DFT results

PdGa7 [#225] by PBEsol -> volume 16.5 Å³/atom
VRuCo2 [P4/mmm] by HISS -> volume 11.2 Å³/atom